* MgO (space group P3m1): GW (G₀W₀@HSE06) theoretical band gap 6.72 eV [measured: MgO (Fm-3m): band gap 7.8 eV (direct)]
* Al4 As1 N2 P1 (space group I-42m, no. 121): r2SCAN+SOC density of states within about 0.4 eV of the Fermi level 0.137 states/eV per atom
* Sb2 Te1 Y3 (space group P-3m1, no. 164): PET-OMat-S (machine-learned potential) shear modulus (Hill average) 31.84 GPa, Young's modulus (Hill average) 81.15 GPa, elastic constant C11 101.5 GPa, elastic constant C12 32.77 GPa, elastic constant C13 46.66 GPa, elastic constant C33 84.76 GPa
* In1 Sc1 (space group P4/mmm, no. 123): WC density of states within about 0.2 eV of the Fermi level 1.015 states/eV per atom, mean Fermi velocity 2.893 10⁵ m/s